DFT results

Within LDA, In2Ga2AlP5 (R3m) is found to have a calculated VBM–CBM gap of 0.57 eV. calcite CaCO3 (R-3c) was studied in PBEsol+D3, where its calculated VBM–CBM gap equals 4.96 eV. Ga2AlP2As (Imm2) was studied in GGA-PBE, where its calculated VBM–CBM gap equals 1.56 eV. the Pd2LiBi (110) surface (Fm-3m) (d_slab = 6.8 Å) was studied in GGA-PBEsol, where its calculated VBM–CBM gap equals 0.00 eV.